Si DB backed by three O atoms near the Si0.5Ge0.5(001)/SiO2 interface, Si0.5Ge0.5 strained to Si, 3.6 Å into the amorphous SiO2 from interface 2, total charge 0, reaction: Si• + NH3 → Si-NH2 + H / RPBE (remark: one path at one site in one model; the bonds that change differ from those named; an end point may not be fully relaxed; more than one step, with one saddle converged; no saddle lies above both ends; not checked against measurements) / E_TS relative to neutral DB + NH3(g) 0.50 eV